DFT results

Within optB88-vdW, K$_2$PtC$_2$ in No. 164 ((11-20) plane strained biaxially by +4.5%) is found to have a V/N of 24.9 A^3/atom.
Within PW91, body-centered cubic Cd is found to have a DOS within ~0.2 eV of E$_F$ of 0.423 states/eV per atom.
MnS$_2$ in No. 62 was studied in GGA-PBE (remark: doubtful: it includes the strain energy of another functional's geometry), where its E$_f$ equals -0.58 eV atom⁻¹. As measured, MnS2 (Pa-3) has a formation enthalpy of -53.5 kcal/mol, or -0.773 eV/atom (298 K).
Within DFT-LDA, LaAs3O8 in Cm (remark: doubtful) is found to have a direction-averaged hole mass m$_h$ (harmonic mean) of 3.558 m_0.
InPb in No. 221 was studied in MACE-MPA-0 (machine-learned potential), where its single-crystal elastic constant C11 equals 34.07 GPa, its single-crystal elastic constant C12 equals 36.71 GPa and its single-crystal elastic constant C44 equals 10.26 GPa.
MoAl in No. 65 was studied in revPBE, where its DOS within ~0.2 eV of E$_F$ equals 0.576 states/eV per atom and its Fermi velocity averaged over the Fermi surface equals 6.154 10⁵ m/s.
Within GGA-PBE, Sc4BN5 in R-3m is found to have a calculated density of 4.194 g cm⁻³, an average nearest-neighbour interatomic distance of 2.160 angstrom, a length of lattice vector a of 3.103 angstrom, a lattice parameter c of 37.14 angstrom and a ⟨d$_{NN}$⟩ (B site, 6-fold coordination) of 2.025 angstrom.
Within PET-MAD-S 1.6 (machine-learned potential), ordered Sn$_{0.25}$Si$_{0.25}$Ge$_{0.5}$ in No. 25 (at 4 GPa) (remark: without LO-TO splitting) is found to have a highest-frequency Γ mode without LO–TO splitting of 389 cm⁻¹.
Within GGA-PBEsol, LuNi$_2$Si$_2$ in No. 139 ((001) plane strained biaxially by -2%) is found to have a V/N of 13.8 A^3/atom.
B11 TiAg in P4/nmm was studied in GGA-PBE (remark: doubtful), where its Fermi velocity averaged over the Fermi surface equals 3.529 10⁵ m/s.
Within MACE-MPA-0 (machine-learned potential), Sr$_3$Zr$_2$TiO$_9$ in No. 65 (+1.5% shear deformation between [010] and [100]) is found to have a strain energy E$_s$ of 0.733 meV atom⁻¹ and a shear stress τ of 1.209 GPa.
Within GGA-PBE, Pb$_2$TiNbO$_6$ in No. 123 is found to have a V/N of 13.1 A^3/atom.